DFT results

When BiSbI6 (R3, No. 146) is calculated with HSE (remark: doubtful: it includes the strain energy of another functional's geometry), the enthalpy of mixing ΔH_mix from the R-3 end members BiI3 and SbI3 is 0.243 meV atom⁻¹.